First-principles data

With r2SCAN+rVV10//rev-vdW-DF2, we obtain for the reaction MoO2(NH3)Br2* → MoO2(NH3)Br* + Br* on Mo/N-terminated β-Mo2N(001) (remark: the same calculation in rev-vdW-DF2 missed its lab check; further bonds break past the saddle) an activation energy from the adsorbed reactant of 0.48 eV.